Crystal  Space group  Functional  Result
HgB2C8N8  P-3m1  r2SCAN+rVV10  theoretical least direct gap 5.06 eV; theoretical band gap with spin-orbit coupling 4.91 eV
Tl2RuOF5  I4mm  r²SCAN  distance to the next valence band of its spin 0.04 eV
Sn4InPd3Sr2  P-4m2  r²SCAN  theoretical band gap with spin-orbit coupling 0.00 eV
CaCoAsO5H  P2_12_12_1  r2SCAN+U  elastic constant (C44) 46.6 GPa; elastic constant (C55) 46.1 GPa; elastic constant (C66) 45.6 GPa
HfLiCsSe3  Cmcm  r2SCAN with spin–orbit coupling  r2SCAN gap with the coupling 1.34 eV
Sn4AuCu2  R-3m  r²SCAN  states at the Fermi level per eV per atom of its element (Cu 3d) 0.10; states at the Fermi level per eV per atom of its element (Au 5d) 0.092; states at the Fermi level per eV per atom of its element (Sn 5s) 0.096; states at the Fermi level per eV per atom of its element (Sn 5p) 0.36
CaMn2O9P2  Pnma  r2SCAN+U  theoretical band gap 0.50 eV
CdAg2SiTe4  I-42m  r²SCAN  r2SCAN gap without the coupling 0.68 eV